ordered GeSe0.5S0.5 (Cm, No. 8)
functional: rVV10
remark: doubtful: it relaxed to a cell whose proportions differ from the given one's by over 8%
volume: 24 Å³/atom

BaPtAl3 (I4mm)
functional: optPBE-vdW
volume: 23 Å³/atom

LiCuSc2Se4 (I-42m, No. 121)
functional: HSE12
calculated smallest direct gap: 3.027 eV

RbTaOBr4 (C2, No. 5)
functional: MVS
remark: doubtful
mean electron effective mass: 1.62 m_e

SrLaAg2Si2 (P-3m1, No. 164)
functional: MS-PBEl
calculated band gap: 0.0 eV

CsBeCl3 (C2/m)
functional: PET-OMat-S (machine-learned potential)
formation energy: -1.9 eV/atom

KNaOsO4 (I-4, No. 82)
functional: HSE
remark: without LO-TO splitting
highest zone-center phonon frequency: 931 cm-1

VNi2Si2 (I4/mmm, No. 139)
functional: GGA-PBEsol
density of states within about 0.2 eV of the Fermi level: 0.570 states/eV per atom
spin polarisation near the Fermi level: -11.26 %
largest spin moment on one atom: 0.758 μB

ZnInGaTe2S2 (P1, No. 1)
functional: r2SCAN+D3(BJ)
calculated band gap: 1.6 eV

AlIn3P3Sb (Pm), -2.4% uniaxial strain along [100]
functional: GGA-PBEsol
lowest optical phonon at the zone centre (negative if imaginary): 42.88 cm⁻¹

MnFe2Pt (R-3m, No. 166)
functional: HSE
remark: not the ground state
density of states within about 0.2 eV of the Fermi level: 0.475 states/eV per atom
spin polarisation near the Fermi level: -45.89 %
largest spin moment on one atom: 4.060 μB

Ag2CdSiSTe3 (Cm, No. 8)
functional: PET-OMAD-S (machine-learned potential)
lowest optical phonon at the zone centre (negative if imaginary): 27.81 cm⁻¹

SrSn2 (I41/amd, No. 141)
functional: GGA-PBEsol
lowest optical phonon at the zone centre (negative if imaginary): 24.19 cm⁻¹

MgZn4S4Se (R3m, No. 160)
functional: GGA-PBEsol
lowest optical phonon at the zone centre (negative if imaginary): 41.01 cm⁻¹
mean electronic relative permittivity: 5.884
long-wavelength refractive index (mean over directions): 2.426
birefringence (extraordinary less ordinary index): -0.028

Ga5P4Sb (Cm)
functional: GGA-PBEsol
lowest optical phonon at the zone centre (negative if imaginary): 54.98 cm⁻¹

Ti2As (P-62m)
functional: r²SCAN
remark: doubtful
phonon-limited resistivity at 300 K: 263 μΩ cm

Pd2Cu2Sn (I4mm, No. 107)
functional: r²SCAN
formation energy: -0.2 eV/atom

GaAl5PAs5 (P3m1, No. 156)
functional: v2-sregTM
calculated band gap: 1.6 eV

In2CuAg (Pm, No. 6)
functional: PET-MAD-S 1.6 (machine-learned potential)
formation energy: 0.0 eV/atom

CaGa2Te4 (Cccm, No. 66)
functional: r²SCAN
remark: doubtful
mean electronic relative permittivity: 8.697
long-wavelength refractive index (mean over directions): 2.949

MgCdHg2Te4 (P3m1, No. 156)
functional: PET-OMAD-S+D3(BJ) (machine-learned potential)
volume: 33 Å³/atom

ZrTiAs2 (P63mc)
functional: TM
density of states within about 0.2 eV of the Fermi level: 0.390 states/eV per atom

KRbAuBr3Cl (Pm)
functional: N12
formation energy: -1.1 eV/atom

delafossite AgInO2
functional: PET-OMAD-S+D3(BJ) (machine-learned potential)
mean lattice thermal conductivity at 300 K: 13.57 W/(m K)
lattice thermal conductivity across the c axis at 300 K: 11.95 W/(m K)
lattice thermal conductivity along the c axis at 300 K: 16.82 W/(m K)
mean lattice thermal conductivity at 300 K with a single isotope of each element: 13.63 W/(m K)